First-principles data

* ordered Rb0.8K0.2H (space group R-3m, rhombohedral), neutral K_i, 40-atom supercell, elemental reference states: HSE06 (remark: doubtful: it includes the strain energy of another functional's geometry) formation energy E_f 2.77 eV
* Cd6Zn12Se6AsTe11 (space group Cm): SOGGA theoretical widest DOS gap near the Fermi level E_F 0.528 eV, theoretical energy gap between occupied and unoccupied states 0.000 eV
* 1T-SiTe2 (space group P-3m1): rev-vdW-DF2 electronic density of states near the Fermi level (within about 0.4 eV) 0.507 states/eV per atom
* Ba3Cu3Si2 (barium copper silicide) (space group R-3m, rhombohedral), neutral H_i, 32-atom supercell, elemental reference states: PBEsol formation energy E_f -0.13 eV
* Sb2O3 (space group Pccn, orthorhombic), (001) surface plane, 5.4 Å thin film: PBEsol γ_surf 0.69 J/m2
* ordered In0.25Ga0.25Al0.5N (space group Amm2, orthorhombic): optB88-vdW theoretical widest DOS gap near the Fermi level E_F 1.741 eV, theoretical energy gap between occupied and unoccupied states 1.741 eV
* Mg3Y3LuCo2 (space group Pm): PBEsol electronic density of states near the Fermi level (within about 0.4 eV) 0.914 states/eV per atom, mixing enthalpy with respect to P2/m Mg3Y4Co2 and P2/m Mg3Lu4Co2 -0.527 meV/atom
* Sc2C (scandium carbide) (space group P-3m1, trigonal): HSEsol theoretical E_gap 0.00 eV
* intermetallic RuPt2Ni2Al5 (space group P4mm, tetragonal), Sn_Al (site 2 of 5), with 10% tin: v2-sregTM electronic density of states near the Fermi level (within about 0.4 eV) 0.388 states/eV per atom
* intermetallic MnNi2Zn (space group I4/mmm, tetragonal), (100) surface plane, 7.5 Å thin film: PBEsol+DMFT largest screened d-shell local moment in the paramagnetic phase 3.795 Bohr magnetons, maximum short-time (τ = 0) d-shell moment 3.888 Bohr magnetons
* Cs2TaF2Br4 (space group C2/m, monoclinic): SevenNet-0 (machine-learned potential) (remark: without LO-TO splitting) highest phonon wavenumber at q = 0 (without LO–TO splitting) 544 cm⁻¹
* intermetallic AgAl5 (space group P4/mmm, tetragonal), neutral H_i, Al-rich limit, 24-atom supercell: PET-OMAD-S (machine-learned potential) formation energy E_f 0.69 eV